compound; symmetry; case; functional; remark; theoretical VBM–CBM gap [eV]; measured
(100)-oriented UCu2Ge2 surface; No. 139; thickness t = 4.0 Å; DFT-PBEsol; -; 0.00; bulk UCu2Ge2 (ThCr2Si2 type, I4/mmm): band gap = 0 eV (a metal, no gap)
(101)-oriented VSn2 surface; No. 140; thickness t = 8.3 Å; DFT-HSE06; -; 0.00; -
(10-10)-oriented Sr2CdO3 surface; No. 164; thickness t = 15.4 Å; DFT-HSE06; doubtful: the cells may differ in a second way, such as a distortion that only some of them made, so their differences needn't come from the stated change; 2.51; -
In4Sb2Te9; C2/m; -; r2SCAN+rVV10; -; 0.00; -
BeCd3S4; I-42m; (100) surface, 8.4 Å film; DFT-HSE06; -; 1.58; -
ScNbC2; No. 194; -; HSE03; -; 0.00; -
RhNbO4; -; (001)-oriented film, slab thickness of about 13 Å, indexed in the ordered cell, O atoms nearest the surface replaced with Se; TM; -; 0.32; -
(010)-oriented SrI2 surface; No. 61; thickness t = 22.7 Å; PBEsol+D3(BJ); -; 3.72; -